O vacancy decorated with 2 H near the interface of amorphous SiO2 on amorphous InGaZnO4 (model no. 2), at a depth of 1.2 Å in amorphous InGaZnO4 from interface 1 by r2SCAN (remark: one site in one model; shallow levels aren't counted; the passivant doesn't stay bonded at the defect; the defect moves or rebonds away from this site) → stable charge across the gap of amorphous InGaZnO4 4 e